Computed values

Task: estimate the DFT (LDA) result for tetragonal Ca4ZnO5 in I4 (remark: doubtful).
Answer: directionally averaged hole effective mass (harmonic mean) 1.950 m_e

Q: What does DFT (LDA) give for orthorhombic Al4CO4 in Cmc21 (remark: doubtful)?
A: The directionally averaged hole effective mass (harmonic mean) is 5.378 m_e.

Task: estimate the rev-vdW-DF2 result for β-TeO2 (-4.5% biaxial strain in the (001) plane) (remark: doubtful).
Answer: directionally averaged hole effective mass (harmonic mean) 0.811 m_e

Task: estimate the DFT-PBEsol result for hexagonal Ba2TlPCl2 in P-6m2 (+1.5% biaxial strain in the (0001) plane) (remark: doubtful).
Answer: directionally averaged hole effective mass (harmonic mean) 4.467 m_e

Task: estimate the DFT-PBEsol result for monoclinic Cd5Pb3S7Te in Cm.
Answer: directionally averaged hole effective mass (harmonic mean) 1.049 m_e and median photon energy of the optical transitions 4.228 eV

Task: estimate the DFT-r2SCAN result for orthorhombic SrIn2O4 in Ama2 (+1.5% biaxial strain in the (001) plane, other dimensions held).
Answer: directionally averaged hole effective mass (harmonic mean) 1.282 m_e, strain energy per atom 2.668 meV per atom and mean in-plane stress (negative in compression) 1.716 GPa

Q: What does optB86b-vdW give for Ar in Fm-3m (at 4.5 GPa)?
A: The directionally averaged hole effective mass (harmonic mean) is 1.521 m_e.

Task: estimate the DFT-r2SCAN result for monoclinic TiSnPt2S8 in C2/m (-0.8% uniaxial strain along [001]).
Answer: directionally averaged hole effective mass (harmonic mean) 0.789 m_e, strain energy per atom 0.383 meV per atom and uniaxial tensile stress (negative in compression) -0.635 GPa

Q: What does r²SCAN+D3(BJ) give for trigonal AlInSi2O6 in P312?
A: The directionally averaged hole effective mass (harmonic mean) is 3.992 m_e.

Task: estimate the r²SCAN+rVV10 result for SnGeSe2 in Pmn21 (+1% uniaxial strain along [100], other dimensions held).
Answer: directionally averaged hole effective mass (harmonic mean) 0.284 m_e, strain energy per atom 0.542 meV per atom and uniaxial tensile stress (negative in compression) 0.786 GPa

Task: estimate the PBEsol+D3(BJ) result for Ge2H2Cl4 in P21/c (remark: doubtful).
Answer: directionally averaged hole effective mass (harmonic mean) 2.563 m_e

Task: estimate the LDA+U result for triclinic C12H16NiO2Se8 in P-1 (remark: doubtful: the gap is so narrow that the bands may be inverted).
Answer: directionally averaged hole effective mass (harmonic mean) 2.066 m_e

Q: What does DFT-PBEsol give for rhombohedral NaAg2AlCl6 in R3?
A: The directionally averaged hole effective mass (harmonic mean) is 2.823 m_e.

Task: estimate the TASK result for Mg2CdZn2Se5 in I-4m2.
Answer: directionally averaged hole effective mass (harmonic mean) 0.586 m_e

Q: What does DFT-PBEsol give for triclinic ZnGa3AsTe4 in P1 (on the lattice of ZnIn3AsTe4)?
A: The directionally averaged hole effective mass (harmonic mean) is 0.182 m_e.

Task: estimate the DFT-PBEsol result for triclinic BeZnSiGeAs4 in P1.
Answer: directionally averaged hole effective mass (harmonic mean) 0.173 m_e and total energy with respect to the I-4-ordered phase -2.465 meV per atom

Q: What does HSE06+D3 give for monoclinic C3H9ClSi in P21/m (+3.6% shear strain between [001] and [010]) (remark: doubtful)?
A: The directionally averaged hole effective mass (harmonic mean) is 2.235 m_e.

Task: estimate the DFT-PBEsol result for orthorhombic RaAg2SiS4 in I222 (+3.6% shear strain between [010] and [001]).
Answer: directionally averaged hole effective mass (harmonic mean) 0.419 m_e, strain energy per atom 1.136 meV per atom and shear component of the stress tensor 0.422 GPa

Task: estimate the DFT-r2SCAN result for monoclinic K2Te5 in C2/m.
Answer: directionally averaged hole effective mass (harmonic mean) 0.342 m_e, GH 7.51 GPa, Hill Young's modulus EH 19.62 GPa, ν_VRH 0.306 and aggregate compressional wave velocity VP 2.450 km/s

Task: estimate the MS2 result for monoclinic Li3RhH6 in C2/m.
Answer: directionally averaged hole effective mass (harmonic mean) 0.557 m_e

Q: What does DFT-PBEsol give for AuAl3In2Se8 in P-4?
A: The directionally averaged hole effective mass (harmonic mean) is 0.836 m_e and the median photon energy of the optical transitions is 4.448 eV.

Task: estimate the GLLB-SC result for monoclinic CaMg5Se6 in C2/m (-0.8% biaxial strain in the (100) plane).
Answer: directionally averaged hole effective mass (harmonic mean) 0.461 m_e

Task: estimate the vdW-DF2 result for Zn3TlInSe6 in R3.
Answer: directionally averaged hole effective mass (harmonic mean) 0.225 m_e

Q: What does TASK give for monoclinic C4Br6 in C2/m?
A: The directionally averaged hole effective mass (harmonic mean) is 1.781 m_e.

Task: estimate the DFT (LDA) result for triclinic N in P-1 (-0.75% uniaxial strain along [010]).
Answer: directionally averaged hole effective mass (harmonic mean) 4.926 m_e

Task: estimate the r²SCAN+rVV10 result for rhombohedral PbZrN2 in R-3m.
Answer: directionally averaged hole effective mass (harmonic mean) 0.332 m_e

Q: What does DFT-r2SCAN give for tetragonal LiNaAl2Se4 in I-42m?
A: The directionally averaged hole effective mass (harmonic mean) is 1.181 m_e, the GH is 12.56 GPa, the Hill Young's modulus EH is 34.22 GPa, the single-crystal elastic constant C11 is 55.97 GPa and the single-crystal elastic constant C12 is 45.73 GPa.

Task: estimate the DFT-PBEsol result for monoclinic Cd4ZnSe3STe in C2 (C2 order with 50% unlike pairs) (remark: doubtful: it relaxed to a cell whose proportions differ from the given one's by over 8%).
Answer: directionally averaged hole effective mass (harmonic mean) 0.161 m_e and total energy with respect to the Imm2 configuration with 40% unlike-atom pairs -0.198 meV per atom

Q: What does r²SCAN+D3(BJ) give for triclinic C12H12N2Te2 in P-1 (+3% uniaxial strain along [001])?
A: The directionally averaged hole effective mass (harmonic mean) is 1.384 m_e, the strain energy per atom is 0.279 meV per atom and the uniaxial tensile stress (negative in compression) is 0.286 GPa.

Task: estimate the DFT-r2SCAN result for rhombohedral Sn2Cd3Se3Te2 in R3m.
Answer: directionally averaged hole effective mass (harmonic mean) 0.504 m_e

Task: estimate the DFT-PBEsol result for rhombohedral Cd2HfTiO6 in R3 (-1.5% uniaxial strain along [0001]) (remark: doubtful).
Answer: directionally averaged hole effective mass (harmonic mean) 1.359 m_e

Q: What does DFT-r2SCAN give for rhombohedral Mg2Pb5S5Se2 in R3m?
A: The directionally averaged hole effective mass (harmonic mean) is 0.198 m_e.